Q: What does TASK give for V_Ga near the HfO₂/(0001)-oriented GaN interface (6.1-Å depth in GaN relative to interface 1, (0001) (Ga-polar) GaN face adjoining HfO₂, bonded to 4 N atoms) (remark: one site in one model; not converged with the cell's size; an unsure charge correction; the same calculation in HSE06 missed its lab check)?
A: The spacing of the (q/q−1) and (q+1/q) charge transition levels, U_eff = ε(q/q−1) − ε(q+1/q), at q = -1 is 0.28 eV and the spacing of the (q/q−1) and (q+1/q) charge transition levels, U_eff = ε(q/q−1) − ε(q+1/q), at q = -2 is -0.04 eV.

Task: estimate the HSE06 (relaxed in HSE06) result for an interstitial O₂ molecule in a-InGaO with In:Ga = 1:5 (located by a void, where at net charge 0 it sits as triplet molecular O₂, one end forming a 2.55 Å In–O bond and the other O free of metal bonds) (remark: a learned potential made the glass; not checked against measurements, and a related check on crystals missed; one site in one model; includes a lasting rearrangement of the glass).
Answer: effective U of the defect 0.41 eV

Q: What does HISS give for Al on Hf's site near the interface of monoclinic HfO2(001) on amorphous SiO2 (0.6 Å into the monoclinic HfO2 from interface 2, at a site bonded to 7 O) (remark: one site in one model; involves a charge at which the stack's own anions bond to each other; the same calculation in HSE06 missed its lab check)?
A: The spacing of the (q/q−1) and (q+1/q) charge transition levels, U_eff = ε(q/q−1) − ε(q+1/q), at q = 0 is -0.13 eV.

Q: What does HISS give for Si on Hf's site near the interface of orthorhombic Hf0.5Zr0.5O2(100) on amorphous SiO2 (6.3 Å into the orthorhombic Hf0.5Zr0.5O2 from interface 1, at a site bonded to 7 O) (remark: one site in one model; involves a charge at which the stack's own anions bond to each other; the same calculation in HSE06 missed its lab check)?
A: The spacing of the (q/q−1) and (q+1/q) charge transition levels, U_eff = ε(q/q−1) − ε(q+1/q), at q = +1 is -0.39 eV.

Q: What does HISS give for interstitial H near the interface of Si3N4 on GaN(1-100) (4.6 Å into the amorphous Si3N4 from interface 2, bonded to 1 N at charge +1, bonded to 1 Si at charge -1) (remark: one site in one model; the same calculation in HSE06 missed its lab check)?
A: The spacing of the (q/q−1) and (q+1/q) charge transition levels, U_eff = ε(q/q−1) − ε(q+1/q), at q = 0 is -4.75 eV.

Task: estimate the HSE06 result for interstitial O in amorphous In-Ga-Zn oxide (In:Ga:Zn = 2:1:2) (at a site where it rests at charge 0 as a peroxide ion, with O bonded to Ga at 1.97 Å, In at 2.24 Å, and O bonded to Zn at 1.98 Å, Zn at 2.00 Å, Zn at 2.43 Å) (remark: a learned potential made the glass; not checked against measurements, and a related check on crystals missed; a single hole may be bound too weakly; one site in one model; a lower form exists; includes a lasting rearrangement of the glass).
Answer: effective U of the defect -0.86 eV

Q: What does HISS give for an O vacancy near the interface of SiO2 on Si3N4 (model 2) (2.2 Å from interface 1 in a-SiO₂, coordinated by 2 Si) (remark: one site in one model; the same calculation in HSE06 missed its lab check)?
A: The spacing of the (q/q−1) and (q+1/q) charge transition levels, U_eff = ε(q/q−1) − ε(q+1/q), at q = +1 is -0.38 eV and the spacing of the (q/q−1) and (q+1/q) charge transition levels, U_eff = ε(q/q−1) − ε(q+1/q), at q = 0 is 4.21 eV.

Task: estimate the HSE06+D3(BJ) result for an O vacancy near the interface of amorphous Al2O3 on monolayer MoS2 (2.1 Å into the amorphous Al2O3 from interface 1, at a site bonded to 3 Al) (remark: one site in one model; a nearby site is lower; a lower state of another sort isn't counted; includes a wider rearrangement of the stack; not converged with the cell's size; an unsure charge correction; a lower structure may be missing; this method missed its lab check).
Answer: spacing of the (q/q−1) and (q+1/q) charge transition levels, U_eff = ε(q/q−1) − ε(q+1/q), at q = +1 -1.40 eV

Q: What does r2SCAN give for As vacancy close to the GaAs(110)/HfO₂ interface (7.1 Å into the GaAs from interface 1, the upper (110) face of GaAs against HfO₂, site bonded to 4 Ga) (remark: one site in one model; the defect moves or rebonds away from this site; the same calculation in HSE06 missed its lab check)?
A: The spacing of the (q/q−1) and (q+1/q) charge transition levels, U_eff = ε(q/q−1) − ε(q+1/q), at q = -1 is 0.53 eV and the spacing of the (q/q−1) and (q+1/q) charge transition levels, U_eff = ε(q/q−1) − ε(q+1/q), at q = -2 is -0.39 eV.

Task: estimate the HSE06 result for V_O near the orthorhombic HfO₂(100)/amorphous Al₂O₃ interface (depth 2.8 Å in o-HfO₂ (from interface 2), 4-fold Hf-coordinated site) (remark: one site in one model; this method missed its lab check).
Answer: spacing of the (q/q−1) and (q+1/q) charge transition levels, U_eff = ε(q/q−1) − ε(q+1/q), at q = 0 1.64 eV and spacing of the (q/q−1) and (q+1/q) charge transition levels, U_eff = ε(q/q−1) − ε(q+1/q), at q = -1 0.24 eV

Q: What does TASK give for an As vacancy near the Al₂O₃/In-terminated InAs(001) interface (distance into InAs from interface 1 of 2.0 Å, interface 1 being the upper (001) face of InAs with cation termination, against Al₂O₃, neighbours 4 In) (remark: one site in one model; includes a wider rearrangement of the stack; the defect moves or rebonds away from this site; not converged with the cell's size; the same calculation in HSE06 missed its lab check)?
A: The spacing of the (q/q−1) and (q+1/q) charge transition levels, U_eff = ε(q/q−1) − ε(q+1/q), at q = -2 is -0.70 eV.

Task: estimate the HSE06 result for a near-interface V_Al in a pseudomorphic Al₀.₅Ga₀.₅N/GaN(0001) heterostructure (d = 4.1 Å from interface 1 into Al₀.₅Ga₀.₅N, the Ga face (0001) of GaN against Al₀.₅Ga₀.₅N, 4-fold N coordination) (remark: one site in one model; a broken-symmetry spin state; this method missed its lab check).
Answer: spacing of the (q/q−1) and (q+1/q) charge transition levels, U_eff = ε(q/q−1) − ε(q+1/q), at q = 0 0.69 eV

Task: estimate the r2SCAN result for a near-interface Si_C defect in SiO₂/4H-SiC(11̄00) (0.2 Å deep in the a-SiO₂ layer measured from interface 2, bonded to 1 O and 3 Si) (remark: one site in one model; its depth differs with its charge; the same calculation in HSE06 missed its lab check).
Answer: spacing of the (q/q−1) and (q+1/q) charge transition levels, U_eff = ε(q/q−1) − ε(q+1/q), at q = +1 0.58 eV and spacing of the (q/q−1) and (q+1/q) charge transition levels, U_eff = ε(q/q−1) − ε(q+1/q), at q = 0 2.69 eV

Q: What does HSE06 give for self-trapped holes (a peroxide at charge +2) in amorphous Ga-Zn oxide (Ga:Zn = 1:1) (on atoms within a few Å of an O site at the top of the valence band, originally bonded to Ga at 1.85 Å, Zn at 1.92 Å, Zn at 2.04 Å) (remark: a learned potential made the glass; not checked against measurements, and a related check on crystals missed; a single hole may be bound too weakly; one site in one model; a lower form of another sort isn't counted)?
A: The effective U of the defect is -1.43 eV.

Q: What does HISS give for interstitial In near the interface of amorphous HfO2 on amorphous In3GaZn2O8 (5.3 Å into the amorphous HfO2 from interface 1, bonded to 6 O at charge +3, bonded to 1 Hf + 4 O at charge +1) (remark: one site in one model; includes a wider rearrangement of the stack; the defect moves or rebonds away from this site; not converged with the cell's size; its depth differs with its charge; the same calculation in HSE06 missed its lab check)?
A: The spacing of the (q/q−1) and (q+1/q) charge transition levels, U_eff = ε(q/q−1) − ε(q+1/q), at q = +2 is -0.62 eV.

Task: estimate the HSE06 result for near-interfacial V_O in an amorphous La₂O₃/HfO₂ bilayer, both layers amorphous (2.3 Å from interface 1 in a-La₂O₃, coordinated by 4 La) (remark: one site in one model; includes a wider rearrangement of the stack; this method missed its lab check).
Answer: spacing of the (q/q−1) and (q+1/q) charge transition levels, U_eff = ε(q/q−1) − ε(q+1/q), at q = 0 0.33 eV

Task: estimate the r2SCAN result for interstitial H near the interface of amorphous SiO2 on β-Ga2O3(010) (0.6 Å into the amorphous SiO2 from interface 2, bonded to 1 O at charge +1, bonded to 1 Ga at charge -1) (remark: one site in one model; the same calculation in HSE06 missed its lab check).
Answer: spacing of the (q/q−1) and (q+1/q) charge transition levels, U_eff = ε(q/q−1) − ε(q+1/q), at q = 0 -3.86 eV

Task: estimate the HISS result for a Si vacancy near the interface of SiO2 on Si0.75Ge0.25(110) strained to Si (6.7 Å into the Si0.75Ge0.25 from interface 1, at a site bonded to 2 Ge + 2 Si) (remark: one site in one model; the same calculation in HSE06 missed its lab check).
Answer: spacing of the (q/q−1) and (q+1/q) charge transition levels, U_eff = ε(q/q−1) − ε(q+1/q), at q = 0 0.75 eV, spacing of the (q/q−1) and (q+1/q) charge transition levels, U_eff = ε(q/q−1) − ε(q+1/q), at q = -1 0.40 eV and spacing of the (q/q−1) and (q+1/q) charge transition levels, U_eff = ε(q/q−1) − ε(q+1/q), at q = -2 0.44 eV

Q: What does r2SCAN+rVV10 give for an O vacancy near the interface of amorphous SiO2 on monolayer MoS2 (4.1 Å into the amorphous SiO2 from interface 1, at a site bonded to 2 Si) (remark: one site in one model; includes a wider rearrangement of the stack; the same calculation in HSE06 missed its lab check)?
A: The spacing of the (q/q−1) and (q+1/q) charge transition levels, U_eff = ε(q/q−1) − ε(q+1/q), at q = +1 is -2.61 eV.

Task: estimate the HISS result for a Ga vacancy near the interface of Al2O3 on Ga-terminated GaAs(001) (0.8 Å into the GaAs from interface 1, the upper cation-terminated (001) face of GaAs against Al2O3, at a site bonded to 2 As + 2 O) (remark: one site in one model; the same calculation in HSE06 missed its lab check).
Answer: spacing of the (q/q−1) and (q+1/q) charge transition levels, U_eff = ε(q/q−1) − ε(q+1/q), at q = -1 1.18 eV and spacing of the (q/q−1) and (q+1/q) charge transition levels, U_eff = ε(q/q−1) − ε(q+1/q), at q = -2 0.21 eV

Q: What does HSE06 give for a missing Si atom close to the HfO₂/Si(001) heterointerface (0.3 Å into the Si from interface 2, the lower (001) face of Si against HfO2, at a site bonded to 2 O + 2 Si) (remark: one site in one model; the defect moves or rebonds away from this site; includes a wider rearrangement of the stack; this method missed its lab check)?
A: The spacing of the (q/q−1) and (q+1/q) charge transition levels, U_eff = ε(q/q−1) − ε(q+1/q), at q = +1 is -2.24 eV and the spacing of the (q/q−1) and (q+1/q) charge transition levels, U_eff = ε(q/q−1) − ε(q+1/q), at q = 0 is 2.25 eV.

Q: What does TASK give for V_O near the orthorhombic Hf₀.₅Zr₀.₅O₂(100)/amorphous Al₂O₃ interface (1.3 Å from interface 1 in a-Al₂O₃, coordinated by 3 Al) (remark: one site in one model; includes a wider rearrangement of the stack; not converged with the cell's size; a lower structure may be missing; the same calculation in HSE06 missed its lab check)?
A: The spacing of the (q/q−1) and (q+1/q) charge transition levels, U_eff = ε(q/q−1) − ε(q+1/q), at q = +1 is -0.06 eV.

Q: What does HISS give for N_O defect near the interface between amorphous SiO₂ and the amorphous InGaZnO₄ beneath it (1.3 Å deep in the a-SiO₂ layer measured from interface 1, bonded to 2 Si and 1 Zn) (remark: one site in one model; the same calculation in HSE06 missed its lab check)?
A: The spacing of the (q/q−1) and (q+1/q) charge transition levels, U_eff = ε(q/q−1) − ε(q+1/q), at q = 0 is 1.12 eV.

Task: estimate the TASK result for H interstitial (H_i) near the interface, m-ZrO₂(001) on a-SiO₂ (6.8 Å from interface 2 in a-SiO₂, bonded to 1 O for q = +1 and to 1 Si for q = -1) (remark: one site in one model; its depth differs with its charge; the same calculation in HSE06 missed its lab check).
Answer: spacing of the (q/q−1) and (q+1/q) charge transition levels, U_eff = ε(q/q−1) − ε(q+1/q), at q = 0 -1.00 eV